Computed values

C₆H₁₀S₆ (No. 5), at 6 gigapascals
functional: r2SCAN+D3(BJ)
volume: 10 Å³ per atom